Calculated properties

DFT (LDA) predicts that tetragonal YPbPS (space group P4/mmm, No. 123) has a DOS within ~0.4 eV of EF of 0.101 states/eV per atom.
DFT-PBE predicts that neutral antisite Si on the Ge sublattice (Si_Ge) in orthorhombic GeSi4C (space group Imm2, No. 44) (30-atom cell) has a DOS within ~0.4 eV of EF of 0.061 states/eV per atom.
DFT-r2SCAN predicts that monoclinic Sn2GeSi5C4 (space group Pm, No. 6) has a DOS within ~0.4 eV of EF of 0.171 states/eV per atom.
DFT (LDA) predicts that Pb substituting for Sb in Ge2SbGaTe5 (space group P3m1) (1 in 4) has a DOS within ~0.4 eV of EF of 0.350 states/eV per atom.
DFT-PBE gives neutral antisite Si on the Ti sublattice (Si_Ti) in orthorhombic titanium monosilicide (space group Cmmm, No. 65) (32-atom cell) a DOS within ~0.4 eV of EF of 0.623 states/eV per atom.
DFT-PBEsol predicts that a substitutional Ta impurity at the Lu site (Ta_Lu) in MgZn2-type LuOs2 (8.33% Ta) has a DOS within ~0.4 eV of EF of 0.911 states/eV per atom.
DFT-PBE predicts that a substitutional Hf impurity at the Lu site (Hf_Lu) in rocksalt lutetium bismuthide (space group Fm-3m, No. 225) (6.25% Hf) has a DOS within ~0.4 eV of EF of 0.203 states/eV per atom.
DFT-PBEsol predicts that a neutral Ta-site vacancy (V_Ta) in rhombohedral TaW2N3 (space group R32, No. 155) (24-atom cell) has a DOS within ~0.4 eV of EF of 0.311 states/eV per atom.
DFT-r2SCAN gives a neutral Ni-site vacancy (V_Ni) (site 1 of 3) in monoclinic PdNi3Si4 (space group P21/m, No. 11) (32-atom cell) a DOS within ~0.4 eV of EF of 0.290 states/eV per atom.
DFT-PBE gives Al substituting for Si (site 2 of 4) in Ni3IrSi4 (space group Pm) (25% Al) a DOS within ~0.4 eV of EF of 0.293 states/eV per atom.
DFT-PBEsol gives neutral antisite Mg on the Pd sublattice (Mg_Pd) (12-fold site) in tetragonal MgPd5P (space group P4/mmm, No. 123) (28-atom cell) a DOS within ~0.4 eV of EF of 0.243 states/eV per atom.
DFT-PBEsol gives a neutral Ga-site vacancy (V_Ga) (site 1 of 2) in hexagonal Ag3Li3Ga2 (space group P-6m2, No. 187) (24-atom cell) a DOS within ~0.4 eV of EF of 0.329 states/eV per atom.
DFT-PBEsol predicts that tetragonal ThAu2Al2 (space group P4/nmm, No. 129) has a DOS within ~0.4 eV of EF of 0.439 states/eV per atom.
DFT-PBEsol gives a substitutional Au impurity at the Pd site (Au_Pd) (next to 2 In, 3 Mn, 1 Pd and 6 Rh) in monoclinic MnRh2Pd2In (space group Pm, No. 6) (25% Au) a DOS within ~0.4 eV of EF of 0.847 states/eV per atom, a spin polarization near the Fermi level of 22.65 %, a total spin moment per cell of 7.418 Bohr magnetons and a largest atomic spin magnetic moment of 3.550 Bohr magnetons.
DFT-r2SCAN predicts that a substitutional Ag impurity at the Ti site (Ag_Ti) (site 2 of 3) in monoclinic ZrTi3Si4 (space group Pm, No. 6) (1 in 12) has a DOS within ~0.4 eV of EF of 0.418 states/eV per atom.
rVV10 predicts that a substitutional Zn impurity (Zn_Co) in hcp cobalt (6.25% Zn) has a DOS within ~0.4 eV of EF of 1.030 states/eV per atom, a spin polarization near the Fermi level of -45.97 %, a total spin moment per cell of 22.53 Bohr magnetons and a largest atomic spin magnetic moment of 1.544 Bohr magnetons.
DFT-r2SCAN gives rhombohedral InSb3Te6 (space group R3m, No. 160) a DOS within ~0.4 eV of EF of 0.121 states/eV per atom.
DFT (LDA) gives monoclinic W2TiVS5Te3 (space group Cm, No. 8) (remark: doubtful) a DOS within ~0.4 eV of EF of 0.516 states/eV per atom.
DFT-r2SCAN predicts that cubic ZnIn3Se3S (space group Pm-3m, No. 221) has a DOS within ~0.4 eV of EF of 0.322 states/eV per atom and a frequency of the highest optical mode at Γ in the computed cell of 180.2 cm⁻¹.
RPBE gives NbMoCN (space group P3m1) a DOS within ~0.4 eV of EF of 0.353 states/eV per atom.
PW91 gives orthorhombic Ta2AsP (space group Imm2, No. 44) a DOS within ~0.4 eV of EF of 0.206 states/eV per atom.
DFT-PBE gives cubic V3MoCo4Si4 (space group P-43m, No. 215) (remark: doubtful) a DOS within ~0.4 eV of EF of 0.434 states/eV per atom.
DFT-r2SCAN predicts that a substitutional Ge impurity at the Sn site (Ge_Sn) in LiNbO3-type manganese metastannate (1 in 8) (remark: doubtful) has a DOS within ~0.4 eV of EF of 0.035 states/eV per atom.
DFT-PBE gives a substitutional Cd impurity (Cd_In) in fcc indium (1 in 27) a DOS within ~0.4 eV of EF of 0.449 states/eV per atom.
DFT-PBEsol gives rhombohedral Zr3C2 (space group R3m, No. 160) (remark: doubtful: the average over energy may be far from the value at the Fermi level itself, and can even change the other way) a DOS within ~0.4 eV of EF of 0.421 states/eV per atom.
DFT-PBE predicts that Cu substituting for Ni in CoNiSi4 (space group P4/mmm) (1 in 4) has a DOS within ~0.4 eV of EF of 0.200 states/eV per atom.
DFT (LDA) gives a substitutional In impurity (In_Au) in gold (6.25% In) (remark: doubtful: the k-mesh, or the interpolation on it, may be too coarse) a DOS within ~0.4 eV of EF of 0.304 states/eV per atom.
DFT-PBE gives a slab cut parallel to the (11-20) plane of vanadium monoselenide (about 7 Å thick) (remark: not the ground state) a DOS within ~0.4 eV of EF of 1.030 states/eV per atom, a spin polarization near the Fermi level of 43.44 % and a largest atomic spin magnetic moment of 1.967 Bohr magnetons.
DFT-r2SCAN gives monoclinic W2MoC3 (space group Cm, No. 8) a DOS within ~0.4 eV of EF of 0.162 states/eV per atom.
RPBE predicts that a substitutional Ba impurity at the La site (Ba_La) (next to 2 C) in tetragonal La6In2CO (space group P4/mmm, No. 123) (16.7% Ba) has a DOS within ~0.4 eV of EF of 0.673 states/eV per atom.
MS2 gives Ag (space group Fm-3m) a DOS within ~0.4 eV of EF of 0.311 states/eV per atom.
DFT-PBE predicts that Zr substituting for Hf in HfCrFe2 (space group P4/mmm) (12.5% Zr) has a DOS within ~0.4 eV of EF of 1.198 states/eV per atom.